Calculated properties

According to r2SCAN+rVV10, a surface O atom (bonded to 2 Ti; 0.9 Å below the surface's top heavy atom; one of 6 alike) of fluorinated anatase TiO2(001), with 4.7 terminal F per nm² (remark: the real surface's full reconstruction is left out) has a shortest bond length O-Ti of 1.79 Å and a longest bond length O-Ti of 1.82 Å.

According to r2SCAN+rVV10, a surface O atom (bonded to 3 Ti, and to Mo of the adsorbate; 0.1 Å above the adsorbate-free surface's top heavy atom) beside reacted Mo(NMe2)4 (turned into C8H27MoN4 (with H3 from the slab, on O)) on TiN(111) with a mixed O/OH termination (O:OH = 2:1) filling all sites of the next N layer (coverage 1.08 per nm²) (remark: an idealized termination; other products may be lower) has a shortest bond length O-Ti of 2.09 Å, a longest bond length O-Ti of 2.15 Å and a bond length O-Mo (to the adsorbate) of 2.15 Å.